DFT results

Na2TeBr6(0001) (#148), against: CdTe; band alignment (HSE06, as a correction to r2SCAN+rVV10); HSE06 conduction band offset relative to CdTe for the most stable surface -0.13 eV; HSE06 valence band offset (hole barrier) from CdTe at the most stable surface 1.72 eV; lower of the HSE06 electron and hole injection barriers from CdTe -0.13 eV
Cu3I2Cl (#62); r2SCAN+rVV10; enthalpy of formation -0.3 eV atom⁻¹